crystal, space group, method, magnetic moment per atom [μB per atom]
Rh2HfGa, No. 139, r²SCAN, 0.00
SrLa31, No. 221, r²SCAN, 0.00